Calculated properties

When Hf(NO3)4 adsorbed on β-Si$_{3}$N$_{4}$(0001) with mixed OH/NH termination (6.0 and 6.0 groups per nm², respectively) (1.50 nm² cell, gas at 10 Pa) is calculated with transition-state theory on rev-vdW-DF2//r2SCAN+rVV10 (remark: not checked against measurements; includes a surface proton's move; the slab has a lower form), the log10(θ) at adsorption-desorption equilibrium for the intact molecule, 250 °C, reactions ignored is -2.0.

When diethylzinc adsorbed on a full inhibitor layer of (dimethylamino)trimethylsilane (bound by SiMe3(NMe2) + H* → SiC3H9* + C2H7N; 2.8 per nm²), less one molecule per cell, on amorphous SiO$_{2}$ with 4.1 OH/nm² (1.45 nm² cell, gas at 10 Pa) is calculated with transition-state theory on r2SCAN+rVV10 (remark: not checked against measurements; one patch of a glass that a learned potential made; the slab has a lower form; with estimated vibrations), the log10(θ) at adsorption-desorption equilibrium for the intact molecule, 250 °C, reactions ignored is -6.2.

When bis(acetylacetonato)dioxomolybdenum adsorbed on OH-terminated a-MoO$_{3}$ (4.1 OH/nm²) as a model for molybdenum native oxide (1.46 nm² cell, gas at 10 Pa) is calculated with transition-state theory on ωB97M-V//r2SCAN+rVV10 (remark: not checked against measurements; one patch of a glass that a learned potential made), the log10(θ) at adsorption-desorption equilibrium for the intact molecule, 250 °C, reactions ignored is -0.6.

We ran transition-state theory on HSE06-D3(BJ)//r2SCAN+rVV10 on MoCl5 adsorbed on a full inhibitor layer of ethanol (bound by EtOH + OH* → C2H5O* + H2O; 4.1 per nm²), less one molecule per cell, on amorphous TiO$_{2}$ with 4.1 OH/nm² (1.46 nm² cell, gas at 10 Pa) (remark: not checked against measurements; one patch of a glass that a learned potential made; with estimated vibrations) and found that its log10(θ) at adsorption-desorption equilibrium for the intact molecule, 400 °C, reactions ignored is -3.4.

When tetrakis(dimethylamido)hafnium adsorbed on a full inhibitor layer of trimethoxy(propyl)silane (bound by Si(nPr)(OMe)3 + H* → SiC5H13O2* + CH4O; 2.3 per nm²), less one molecule per cell, on hydroxylated m-ZrO$_{2}$(-111) surface (4.5 bridging OH/nm²) (1.33 nm² cell, gas at 10 Pa) is calculated with transition-state theory on HSE06-D3(BJ)//r2SCAN+rVV10 (remark: not checked against measurements; with estimated vibrations), the log10(θ) at adsorption-desorption equilibrium for the intact molecule, 250 °C, reactions ignored is 0.0.

We ran transition-state theory on rev-vdW-DF2//r2SCAN+rVV10 on butylphosphonic acid adsorbed on clean Cu(111) surface (1.48 nm² cell, gas at 10 Pa) (remark: this method missed its lab check on desorption) and found that its log10(θ) at adsorption-desorption equilibrium for the intact molecule, 250 °C, reactions ignored is -4.9.

When MoO2Cl2 adsorbed on a full inhibitor layer of (dimethylamino)trimethylsilane (bound by SiMe3(NMe2) + H* → SiC3H9* + C2H7N; 3.4 per nm²) on amorphous InGaZnO$_{4}$ with 6.9 OH/nm² (1.16 nm² cell, gas at 10 Pa) is calculated with transition-state theory on rev-vdW-DF2//r2SCAN+rVV10 (remark: not checked against measurements; one patch of a glass that a learned potential made; the slab has a lower form; with estimated vibrations), the log10(θ) at adsorption-desorption equilibrium for the intact molecule, 400 °C, reactions ignored is -11.4.

We ran transition-state theory on optB88-vdW//r2SCAN+rVV10 on HfCl4 adsorbed on a full inhibitor layer of (dimethylamino)trimethylsilane (bound by SiMe3(NMe2) + H* → SiC3H9* + C2H7N; 2.7 per nm²), less one molecule per cell, on amorphous Al$_{2}$O$_{3}$ with 7.2 OH/nm² (1.11 nm² cell, gas at 10 Pa) (remark: not checked against measurements; one patch of a glass that a learned potential made; the slab has a lower form; with estimated vibrations) and found that its log10(θ) at adsorption-desorption equilibrium for the intact molecule, 250 °C, reactions ignored is 0.0.

We ran transition-state theory on r2SCAN+rVV10 on bis(ethylcyclopentadienyl)ruthenium adsorbed on clean Ru(0001) surface (1.01 nm² cell, gas at 10 Pa) (remark: crowded by its periodic images; the adsorbed molecule has a nearly broken bond) and found that its log10(θ) at adsorption-desorption equilibrium for the intact molecule, 250 °C, reactions ignored is 0.0.

When bis(ethylbenzene)molybdenum adsorbed on a full inhibitor layer of aniline (bound by aniline → C6H6N* + ½ H2; 4.5 per nm²) on TiN(100) (clean surface) (1.78 nm² cell, gas at 10 Pa) is calculated with transition-state theory on r2SCAN+rVV10 (remark: not checked against measurements; a structure isn't fully relaxed; with estimated vibrations), the log10(θ) at adsorption-desorption equilibrium for the intact molecule, 250 °C, reactions ignored is -8.8.

We ran transition-state theory on r2SCAN+rVV10 on MoO2Br2 adsorbed on a full inhibitor layer of acetylacetone (enol) (bound by Hacac → C5H7O2* + ½ H2; 3.3 per nm²), less one molecule per cell, on bare Mo(110) (1.54 nm² cell, gas at 10 Pa) (remark: not checked against measurements; with estimated vibrations) and found that its log10(θ) at adsorption-desorption equilibrium for the intact molecule, 400 °C, reactions ignored is 0.0.

We ran transition-state theory on rev-vdW-DF2//r2SCAN+rVV10 on HfCl4 adsorbed on a full inhibitor layer of acetic acid (bound by AcOH + OH* → C2H3O2* + H2O; 5.6 per nm²), less one molecule per cell, on Cu$_{2}$O(100) with 5.6 bridging OH per 100 Å² (model for the native oxide on copper) (1.43 nm² cell, gas at 10 Pa) (remark: not checked against measurements; with estimated vibrations) and found that its log10(θ) at adsorption-desorption equilibrium for the intact molecule, 250 °C, reactions ignored is -0.3.